Computed values

Calculations on BaAl2HfO6 (P4/mmm) (at 2.5 GPa) with revPBE yield a computed direct gap E$_{g}$,dir of 2.595 eV.
Calculations on tetragonal Zn$_{3}$P$_{2}$ with DFT-PBE yield a computed direct gap E$_{g}$,dir of 0.306 eV. As measured, it has a band gap of 1.5 eV (tetragonal, direct).
With DFT-PBE, we obtain for ordered GeS$_{0.5}$Te$_{0.5}$ (Pm) a computed direct gap E$_{g}$,dir of 0.246 eV.
Calculations on KLuS2 (R-3m) with HSE06@PBE yield a computed direct gap E$_{g}$,dir of 4.346 eV.
Calculations on cubic LaAlO3 (Pm-3m) with LAK yield a computed direct gap E$_{g}$,dir of 4.280 eV. Experimentally, LaAlO3 (perovskite, R-3c) has a band gap of 5.6 eV.
With HSE06@PBE, we obtain for a freestanding sheet of gallium sulfide (GaS) (uniaxially strained in-plane by +0.8%, normal to a shortest lattice vector) a computed direct gap E$_{g}$,dir of 3.335 eV.
Calculations on ordered Ge$_{0.5}$Si$_{0.5}$O$_{2}$ (P2$_{1}$) ((100)-plane biaxial strain: -3.6%, cell clamped out of plane) with DFT-HSE06 yield a computed direct gap E$_{g}$,dir of 5.781 eV.
Calculations on ordered AlP$_{0.25}$As$_{0.75}$ (Amm2) (biaxially strained by -2.4% in the (001) plane) with DFT-HSE06 yield a computed direct gap E$_{g}$,dir of 2.211 eV.